Simulation summary

NaLa2OsO6 in P21/c by r²SCAN => density 7.25 g/cm³, energy above competing phases -38 meV/atom, cohesive energy 6.06 eV/atom
ScCu3Ga2 in P63/mmc, No. 194 by r²SCAN => density 7.20 g/cm³, energy above competing phases 35 meV/atom, cohesive energy 3.88 eV/atom, states at Fermi level 0.30 per eV per atom
PrYO3 in Pnma, No. 62 by r2SCAN+U => density 6.12 g/cm³, energy above competing phases 26 meV/atom
BaBS3 in P1 by r2SCAN+rVV10 => density 3.24 g/cm³, energy above competing phases 55 meV/atom, cohesive energy 4.84 eV/atom
Al2As2Te5 in P-3m1, No. 164 by vdW-DF-cx => density 5.91 g/cm³, energy above competing phases 80 meV/atom, states at Fermi level 0.47 per eV per atom
half-Heusler ZrNiSn in F-43m by r²SCAN => density 7.81 g/cm³, energy above competing phases -204 meV/atom, cohesive energy 5.29 eV/atom; vs experimental value: density = 7.81 g/cm³ (MgAgAs type, X-ray density, X-ray powder diffraction)
fergusonite LaNbO4 in C2/c by r²SCAN => density 5.85 g/cm³, energy above competing phases -84 meV/atom, cohesive energy 7.05 eV/atom; vs experimental value: density = 5.906 g/cm³ (monoclinic, powder, X-ray density, XRD unit cell)
Pt2V8O15 in C2/c by r2SCAN+U => density 6.48 g/cm³, energy above competing phases 226 meV/atom
Ca3Ni2H9 in P-3m1 by r²SCAN => density 3.19 g/cm³, energy above competing phases 7 meV/atom, cohesive energy 3.14 eV/atom, states at Fermi level 0.14 per eV per atom
Fe5Ni2 in I4/mmm, No. 139 by r²SCAN => density 8.17 g/cm³, energy above competing phases 35 meV/atom, cohesive energy 4.70 eV/atom, states at Fermi level 0.63 per eV per atom
CeCoSi3 in I4mm by GGA-PBEsol => density 6.03 g/cm³, states at Fermi level 0.69 per eV per atom
V3N2 in R-3c, No. 167 by r²SCAN => density 6.18 g/cm³, energy above competing phases 47 meV/atom, cohesive energy 5.87 eV/atom, states at Fermi level 0.70 per eV per atom
ScCuSn in P63mc, No. 186 by r²SCAN => density 6.59 g/cm³, energy above competing phases 18 meV/atom, cohesive energy 4.32 eV/atom, states at Fermi level 0.15 per eV per atom
S4N2 (tetrasulfur dinitride) in P42nm, No. 102 by r²SCAN => density 2.05 g/cm³, energy above competing phases 457 meV/atom, cohesive energy 3.11 eV/atom; vs experimental value: S4N2 (phase not stated): density = 2.21 g/cm³
V5Sb4 in I4/m by r²SCAN => density 6.68 g/cm³, energy above competing phases 65 meV/atom, cohesive energy 3.94 eV/atom, states at Fermi level 0.31 per eV per atom
ZrNbSn in I4/mmm by r²SCAN => density 7.89 g/cm³, energy above competing phases -10 meV/atom, cohesive energy 5.59 eV/atom, states at Fermi level 0.50 per eV per atom
KSbO3-type La3Ir3O11 by r²SCAN => density 9.06 g/cm³, energy above competing phases -14 meV/atom, cohesive energy 5.99 eV/atom, states at Fermi level 0.24 per eV per atom
IrSbS in Pca21, No. 29 by r2SCAN+rVV10 => density 10.36 g/cm³, energy above competing phases -117 meV/atom, cohesive energy 5.09 eV/atom; vs experimental value: IrSbS (tolovkite, P213): density = 10.5 g/cm³ (calculated from X-ray cell)
V3CAs in Cmcm, No. 63 by r²SCAN => density 6.65 g/cm³, energy above competing phases 23 meV/atom, cohesive energy 5.50 eV/atom, states at Fermi level 0.66 per eV per atom
Gd3NbO7 in Cmcm, No. 63 by r²SCAN => density 7.49 g/cm³, energy above competing phases -4 meV/atom, cohesive energy 7.05 eV/atom
LaIr2O6 in P-31m by r²SCAN => density 8.38 g/cm³, energy above competing phases 56 meV/atom, cohesive energy 5.57 eV/atom
Y2PtSn in P21/m, No. 11 by r2SCAN+rVV10 => density 8.22 g/cm³, energy above competing phases 2 meV/atom, cohesive energy 5.67 eV/atom, states at Fermi level 0.24 per eV per atom
Er2Cu(SeO4)2(TeO3)2 in P-1 by r2SCAN+U => density 5.98 g/cm³, energy above competing phases 36 meV/atom
AlGeTe in R-3m, No. 166 by vdW-DF-cx => density 4.50 g/cm³, energy above competing phases -28 meV/atom